HSE06@PBE run on GaK3P2 (No. 15), (110) face, 14.6 Å film finished: theoretical smallest direct gap = 1.841 eV
GLLB-SC run on ordered GeS0.5Te0.5 (No. 8) finished: theoretical smallest direct gap = 1.194 eV